Task: estimate the r2SCAN result for an added sulfur atom in amorphous Ta2N (single cell, most stable site, Ta neighbors at 2.57, 2.57, 2.58, 2.62, 2.66, 2.66 Å) (remark: a most stable site has a host atom moved to another place, and a lower one may have been missed; a learned potential made the glass).
Answer: vibrational frequency of S in the fixed host (lowest of three modes) 226 cm⁻¹, vibrational frequency of S in the fixed host (middle of three modes) 274 cm⁻¹ and vibrational frequency of S in the fixed host (highest of three modes) 319 cm⁻¹

Q: What does rev-vdW-DF2 give for the S adatom on the Al-terminated NiAl(100) surface (lowest-energy site at a coverage of 1.5 S/nm²)?
A: The vibrational frequency of S in the fixed host (lowest of three modes) is 72 cm⁻¹, the vibrational frequency of S in the fixed host (middle of three modes) is 73 cm⁻¹ and the vibrational frequency of S in the fixed host (highest of three modes) is 248 cm⁻¹.